DFT results

r2SCAN gives ordered AgCl0.5Br0.5 (I-42d, no. 122) a unit-cell edge length a of 6.096 angstrom and a lattice parameter c of 12.28 angstrom.

HISS predicts that a (110)-oriented surface of Al4V5 (I4/mmm, no. 139) (18.4 Å film) (remark: doubtful: it includes the strain energy of another functional's geometry) has a γ_surf of 2.07 J/m².

r2SCAN predicts that a (001)-oriented surface of B1 silver(I) chloride (13.6 Å film) has an electron affinity of 4.14 eV. As measured, AgCl (Fm-3m) has an electron affinity of 3 eV.

PBEsol predicts that a (110) film of PdSn (about 10 Å thick, with Si for the outermost Sn) has an average distance from each atom to its closest neighbor of 2.538 angstrom, a vertical height h between the lowest and highest atoms of 8.118 angstrom and a first-neighbor distance from a substitutional site to the film's host atoms of 2.323 angstrom.

PBEsol gives a lead substitutional on silver (PbAg) in lenaite (silver iron disulfide) (1 in 16) a substitution energy of -0.35 eV.

PBEsol+DMFT predicts that Bi substituting for Ti in NiCr2TiO6 (R3) (1 in 4) has a long-time d-shell moment in the paramagnet (maximum over sites) of 2.907 μB and a largest instantaneous d-shell magnetic moment of 3.057 μB.

mBEEF gives SnSb11 (P3m1, no. 156) a density of states within about 0.4 eV of the Fermi energy of 0.260 states/eV per atom.

HSE06 predicts that a (100)-oriented surface of ordered Ga0.8Al0.2P0.8As0.2 (I-4m2, no. 119) (5.8 Å film) has an average distance from each atom to its closest neighbor of 2.356 angstrom, an extent of the slab's atomic coordinates along the surface normal of 4.479 angstrom and a minimum atomic pair distance r_min of 2.320 angstrom.

r²SCAN+SOC gives Zn substituting for Nb in delta′-NbN (P63/mmc) (1 in 18) a substitution energy of 3.43 eV.

HISS predicts that a (010)-oriented surface of Ag2GeSbS4 (Pmn21, no. 31) (12.0 Å film) has a density of states within about 0.2 eV of the Fermi energy of 0.113 states/eV per atom.

PET-OMat-S (machine-learned potential) gives a (100)-oriented surface of FeEuO3 (Pnma, no. 62) (10.7 Å film) (remark: not the ground state) a γ_surf of 0.86 J/m².

r2SCAN gives pseudo-scheelite CsO4I a calculated E_g^dir of 3.360 eV.

r²SCANh gives a tellurium substitutional on sulfur (TeS) (site 2 of 2) in ordered Cd0.5Zn0.5S0.75Se0.25 (Fmm2, no. 42) (1 in 12) a calculated largest eigenvalue gap in the neighborhood of the Fermi level of 1.973 eV and a calculated HOMO-LUMO energy gap ΔE_HL of 1.973 eV.

r²SCAN+SOC gives a neutral Ti-on-W antisite in TiTaWMo (F-43m) (32-atom cell, from the pure elements) an E_f of -0.02 eV.

r2SCAN gives a neutral vacancy on the silicon sublattice (VSi) (site 3 of 5) in GeSi2 (P-4m2, no. 115) (48-atom cell, Si-rich) an E_f of 3.31 eV.

r²SCAN+D4 predicts that the (100) surface of B5N4P (I-4) (6.0 Å film) has an ionization potential of 5.39 eV.

PBEsol predicts that substitutional cobalt (CoCu) in copper (3.7% Co) has a density of states within about 0.4 eV of the Fermi energy of 0.434 states/eV per atom, a spin polarisation in the vicinity of the Fermi level of -22.88 %, a net spin magnetization integrated over the cell of 1.019 μB and a maximum local spin moment of 0.856 μB.

PBEsol predicts that a neutral vacancy on the tin sublattice (VSn) in SnFe3Hf2 (P63/mmc, no. 194) (36-atom cell) has a density of states within about 0.4 eV of the Fermi energy of 0.735 states/eV per atom, a spin polarisation in the vicinity of the Fermi level of -11.24 %, a net spin magnetization integrated over the cell of 24.24 μB and a maximum local spin moment of 1.845 μB.

TASK predicts that the (100) surface of SrGaAlSe4 (P4/nbm) (7.7 Å film) has an electron affinity of 3.01 eV.

HSE06 predicts that a neutral N vacancy (site 2 of 5) in Al3B2N5 (R3m) (40-atom cell) (remark: doubtful) has a net spin magnetization integrated over the cell of 0.500 μB and a maximum local spin moment of 0.073 μB.

r²SCAN+D3(BJ) gives a 2D form of LaOAt (P4/nmm, no. 129) (1 layer) an ionization potential of 6.24 eV.

r²SCAN+D3(BJ) predicts that V substituting for W (next to 1 S and 5 Se) in TaW3S3Se5 (P1) (1 in 6) has a substitution energy of -0.25 eV.

PET-MAD-S 1.6 (machine-learned potential) predicts that an antimony substitutional on silicon (SbSi) (site 4 of 4) in NiPdHf2Si4 (Pm, no. 6) (1 in 16) has a substitution energy of 0.57 eV.

EAM (force field) gives PtMoTi3 (Cmcm, no. 63) (remark: without LO-TO splitting) a top zone-centre optical mode of 284 cm-1.

WC predicts that the (100) surface of ε1-Cu3Ge (Pmmn) (8.3 Å film) (remark: doubtful: it includes the strain energy of another functional's geometry) has a γ_surf of 1.13 J/m².

r²SCAN+D3(BJ)-ATM gives ordered Mg0.25Cd0.25Zn0.5Te (R3m, no. 160) a calculated E_gap of 1.40 eV.

HSE06 gives a phosphorus substitutional on antimony (PSb) (next to 3 Al and 1 Ga) in ordered Ga0.2Al0.8As0.4Sb0.6 (R3m, no. 160) (1 in 12) a calculated largest eigenvalue gap in the neighborhood of the Fermi level of 1.057 eV and a calculated HOMO-LUMO energy gap ΔE_HL of 1.057 eV.

LDA gives neutral antisite silicon on the molybdenum sublattice (SiMo) in MoW2SiC4 (P3m1, no. 156) (32-atom cell) a density of states within about 0.4 eV of the Fermi energy of 0.485 states/eV per atom.

PBEsol+DMFT predicts that VMoTa2S8 (Pmm2, no. 25) has a long-time d-shell moment in the paramagnet (maximum over sites) of 0.906 μB and a largest instantaneous d-shell magnetic moment of 1.961 μB.

HSE06 gives Ir substituting for Mg in MgC2 (P42/mnm) (1 in 16) a substitution energy of 2.33 eV.

r2SCAN gives a gallium substitutional on calcium (GaCa) in powellite (calcium molybdenum oxide) (1 in 4) a net spin magnetization integrated over the cell of 1 μB and a maximum local spin moment of 0.401 μB.

r2SCAN predicts that a neutral Mn vacancy (site 4 of 5) in Mn14FeCo (P4/mmm) (32-atom cell) (remark: doubtful: the cell may not be fully relaxed) has a density of states within about 0.4 eV of the Fermi energy of 0.783 states/eV per atom, a spin polarisation in the vicinity of the Fermi level of -47.87 %, a net spin magnetization integrated over the cell of 108.2 μB and a maximum local spin moment of 3.749 μB.